DFT results

Ru(0001), with a quarter layer of O in hcp hollows (2×2), surface Ru atom (bonded to O and 9 Ru, and to O of the adsorbate; 1.1 Å below the adsorbate-free surface's top heavy atom; one of 2 alike) beside intact adsorbed butanal, coverage 0.99 per nm² by PBEsol ΔSCF on r²SCAN+rVV10 geometries (remark: its lab check passed, but had no case like this) => binding energy of the Ru 3d5/2 photoemission line (zero at the Fermi level, calibrated using one measured line) 280.23 eV, ΔBE(Ru 3d5/2) vs. the substrate peak 0.24 eV
dissociation of adsorbed CH3CH into adsorbed CH2CH and H on the Al/Sc-terminated Al3Sc(111) surface by harmonic transition-state theory on r²SCAN+rVV10//rev-vdW-DF2 (remark: the same calculation in rev-vdW-DF2 missed its lab check on barriers) => log10 kf(200 °C) in s⁻¹ 2.4, log10 kf(300 °C) in s⁻¹ 4.3, log10 kf(400 °C) in s⁻¹ 5.6, log10(k_rev/s⁻¹) at 300 °C, per site at unit coverages 8.0
the reaction Al(CH3)2ClF* → Al(CH3)2F* + Cl* on Al-terminated γ-TiAl(110) by rev-vdW-DF2 (remark: this method missed its lab check) => transition-state energy relative to the adsorbed reactant 0.47 eV
NiAl (space group Pm-3m), free-standing 0.72 nm thick (100) film, 5 atomic layers, both faces Al-terminated, with 6.1 N atoms/nm² adsorbed in an ordered layer on the top face, 300 K, current along [011] by RPBE on rescaled r²SCAN geometries (remark: not checked against measurements; for the clean film: a slightly lower magnetic state may exist) => ballistic conductance normalized to the clean-film value in the same crystallographic direction 0.673
a-In-Zn-O (cation ratio In:Zn = 1:2), O atom (bonded to 1 In and 3 Zn; 3.47 Å from the defect) at an O vacancy holding one H (charge -1; as H on metal; the missing O was bonded to 4 In; nearest metals In at 1.9 Å, In at 2.2 Å, In at 2.3 Å, In at 2.7 Å and Zn at 2.9 Å) by r²SCAN (remark: not checked against measurements; a learned potential made the glass; it may ionize in a larger cell; metals trap two of the electrons, and in HSE06 such forms are almost never as stable as charge +1; without the cell's charged background, about 0.2 eV higher per unit of positive charge; with the core hole its sign may differ) => O 1s binding energy shift in the initial-state approximation, relative to the O mean in the pristine film 0.25 eV, ΔEB(O 1s, initial state) with respect to the same site in the defect-free cell 0.08 eV
3C-carborundum, point defect Y_C by DD-RSH-CAM (remark: this method missed its lab check) => charge-state transition level (4+/3+) referenced to the VBM 0.39 eV, charge-state transition level (4+/3+) under the CBM 2.06 eV, charge-state transition level (3+/2+) referenced to the VBM 1.24 eV, charge-state transition level (3+/2+) under the CBM 1.21 eV
non-crystalline In–Ga–Zn oxide with [In]:[Ga]:[Zn] = 1:1:4, O atom (bonded to 2 In and 2 Zn; 3.69 Å from the defect) at interstitial H (charge -1; as a hydroxyl; nearest metals Zn at 2.2 Å, Zn at 2.3 Å, In at 2.5 Å, Zn at 2.7 Å and Zn at 2.9 Å) by HSE06 on r²SCAN geometries (remark: such values missed their lab check; a learned potential made the glass; metals trap two of the electrons, and in HSE06 such forms are almost never as stable as charge +1; includes a lasting rearrangement of the glass) => NQCC C_Q for ¹⁷O 3.30 MHz
clean (111) surface of rhodium, Cl atom (bonded to Ti, and to 2 Rh of the surface; one of 2 alike) of intact adsorbed TiCl4, coverage = 1.01/nm2 by PBEsol ΔSCF on r²SCAN+rVV10 geometries (remark: not checked against measurements) => Cl 2p3/2 binding energy plus the adsorbate-free surface's work function minus the 2p3/2 binding energy of Cl bonded to Ti in gaseous TiCl4 -1.98 eV
polar orthorhombic (Pca21) ZrO2 with Ti on 6.25% of the cation sites, clamped to the polar phase's (001) plane at -2% biaxial strain, in its own lowest orientation, one quasi-random Zr30Ti2O64 cell by r²SCAN+rVV10 (remark: not checked against measurements) => shortest lattice parameter of the pseudocubic cell 4.940 angstrom, middle pseudocubic lattice parameter 5.159 angstrom, length of the longest pseudocubic cell edge 5.280 angstrom
am-Al2O3 with 7.2 F per nm² of surface, ligand transfer F* + Hacac → acac* + HF, which hands acac to a top Al atom (originally bonded to 2 O and 2 F), 1.11 nm^2 surface supercell by transition-state theory on ωB97M-V//r²SCAN+rVV10 (remark: r2SCAN+rVV10 missed its lab check on barriers; a higher saddle may lie on the way; one patch of a glass that a learned potential made; the barrier may be largely the molecule's release from another site; the surface is metastable, as it has a lower form) => log10(k/s⁻¹) from the adsorbed state at 150 °C -2.1, log10(k/s⁻¹) from the adsorbed state at 250 °C 0.7, log10(k/s⁻¹) from the adsorbed state at 350 °C 2.6
organosilicate glass (SiCOH) with CH2 as a quarter of its bridges (modelled as Si32C16O48H32), reaction Si-C + H2 → Si-H + H-C of one molecule with one Si-C bond, at one 1.87 Å bond picked as typical, with the attacked Si bonded to 1 O and 3 C, and the leaving C to 2 H and 2 Si at angles of 109°, 110° and 116° to the bond by PBE0-D3(BJ) on r²SCAN+rVV10 geometries (remark: the same calculation in r2SCAN+rVV10 missed its lab check on reaction energies; the glass is a bond-switching model) => reaction energy ΔE referenced to the isolated molecule and the bare glass, negative if favorable 0.36 eV
a-Ta2O5 (4.7 OH/nm²), tricarbonyl(trimethylenemethane)ruthenium adsorbed on a full inhibitor layer of ethanol (bound by EtOH + OH* → C2H5O* + H2O; 4.7 per nm²), simulation cell cross-section 1.27 nm² by r²SCAN+rVV10 (remark: one patch of a glass that a learned potential made; the slab has a lower form) => minimum molecule–inhibitor H–H distance 2.18 angstrom, precursor Ru height above the top non-hydrogen atom of the undisturbed layer 1.5 angstrom, adsorbate net charge from Bader analysis -0.02 e